DFT results

Y3IrO [#63] by hybrid DFT (HSE06) -> average DOS within approximately ±0.2 eV of the Fermi level 0.412 states/eV per atom